Simulation summary

At the HISS level, Sn4TeS7 (P3m1) (+3% biaxial strain in the (0001) plane) (remark: doubtful) shows a hole effective mass (harmonic mean over directions) of 0.577 m_0.
At the DFT-LDA level, MgAt2 (P-3m1) shows a hole effective mass (harmonic mean over directions) of 0.483 m_0.
At the TPSS level, SrAgTeCl (P4/nmm, no. 129) shows a hole effective mass (harmonic mean over directions) of 0.513 m_0.
At the r2SCAN meta-GGA level, BiSbSe3 (P-1, no. 2) shows a hole effective mass (harmonic mean over directions) of 0.819 m_0 and an energy relative to the P21/m ordering of -5.685 meV/atom.
According to r2SCAN meta-GGA, CsAgAu2Se2 (C2/m, no. 12) has a hole effective mass (harmonic mean over directions) of 0.490 m_0.
At the DFT (PBEsol) level, ZnO (P3m1, no. 156) (+3.6% biaxial strain in the (0001) plane) shows a hole effective mass (harmonic mean over directions) of 0.360 m_0, a median energy of optical transitions of 5.471 eV, a ΔE vs. the undeformed cell of 20.75 meV/atom and an avg. in-plane stress (+ = tension) of 7.708 GPa. As measured, unstrained ZnO (P63mc) has a hole mass of 0.59 m_e (overall value).
At the r2SCAN meta-GGA level, ordered Mg0.5Zn0.5SnP2O8 (C2/m, no. 12) (+1.5% biaxial strain in the (001) plane) shows a hole effective mass (harmonic mean over directions) of 2.076 m_0, a ΔE vs. the undeformed cell of 4.046 meV/atom and an avg. in-plane stress (+ = tension) of 4.168 GPa.
According to r2SCAN meta-GGA, anatase TiO2 (+2.25% shear strain between [001] and [100]) has a hole effective mass (harmonic mean over directions) of 1.478 m_0, a ΔE vs. the undeformed cell of 0.946 meV/atom and a shearing stress (τ) of 1.183 GPa. Experimentally, unstrained TiO2 (anatase, I41/amd) has a hole mass of 0.8 m_e (298 K).
According to r2SCAN meta-GGA, ordered In0.125Sc0.875N (R-3m, no. 166) has a hole effective mass (harmonic mean over directions) of 0.389 m_0.
According to DFT-LDA, ordered K0.25Rb0.75LiTe (I4mm, no. 107) (-1.5% biaxial strain in the (001) plane) has a hole effective mass (harmonic mean over directions) of 0.671 m_0.
At the DFT (PBEsol) level, PbSrSTe (R3m, no. 160) shows a hole effective mass (harmonic mean over directions) of 0.447 m_0, an arithmetic mean of the Voigt and Reuss shear moduli of 24.80 GPa, a VRH Young's modulus of 62.98 GPa, an elastic modulus C11 of 76.02 GPa and an elastic modulus C12 of 25.94 GPa.
At the DFT-LDA level, YOI (R-3m) (-2.4% biaxial strain in the (0001) plane) shows a hole effective mass (harmonic mean over directions) of 0.595 m_0.
At the r2SCAN meta-GGA level, ordered AlP0.5As0.5 (R3m, no. 160) shows a hole effective mass (harmonic mean over directions) of 0.309 m_0.
At the rev-vdW-DF2 level, Hf2Ti2SnS10 (C2/m, no. 12) (+0.8% biaxial strain in the (100) plane) shows a hole effective mass (harmonic mean over directions) of 0.671 m_0, a ΔE vs. the undeformed cell of 0.664 meV/atom and an avg. in-plane stress (+ = tension) of 0.762 GPa.
According to BEEF-vdW, LiNb13O33 (C2/m, no. 12) (+1.5% shear strain between [100] and [010]) (remark: doubtful: the cells may differ in a second way, such as a distortion that only some of them made, so their differences needn't come from the stated change) has a hole effective mass (harmonic mean over directions) of 8.089 m_0.
At the DFT (PBEsol) level, RbCaCl3 (P4/mbm, no. 127) (on the lattice of RbSrCl3) (remark: doubtful) shows a hole effective mass (harmonic mean over directions) of 1.980 m_0.